First-principles data

## HfZrTi2Si2Ge2 (space group Pm)
DFT (r2SCAN) results
unit cell dimension a: 6.812 Å
b lattice parameter: 3.758 Å
cell parameter along the c axis: 10.39 Å
mass per unit volume: 7.082 g/cm3
average nearest-neighbor distance: 2.576 Å
conventional unit-cell parameter β: 90.25 °